First-principles data

## monoclinic InGaAlAs3 (Cm)
SevenNet-0 (machine-learned potential) results
bulk modulus: 53 GPa